DFT results

TlCuHfS3 (Cmcm, orthorhombic), Ta replacing Hf, substituted fraction x = 1/6
functional: hybrid DFT (HSE06)
calculated widest DOS gap near the Fermi level EF: 1.158 eV
calculated occupied-unoccupied gap: 0.000 eV

Sr2Cu3O5 (Cmmm, orthorhombic), (100) facet, 3.9 Å thin film
functional: DFT-PBEsol
near-Fermi-level density of states (DOS, window half-width ≈ 0.2 eV): 0.599 states/eV per atom

rhombohedral perovskite lanthanum gallate, W replacing La, substituted fraction x = 1/6
functional: DFT-PBEsol
calculated widest DOS gap near the Fermi level EF: 2.166 eV
calculated occupied-unoccupied gap: 0.415 eV
experiment: undoped LaGaO3 (orthorhombic perovskite, Pnma): band gap = 4.4 eV

ZrMnGe (I4/mmm, tetragonal), (100) facet, 11.3 Å thin film
functional: PBEsol+DMFT
calculated energy gap: 0.0 eV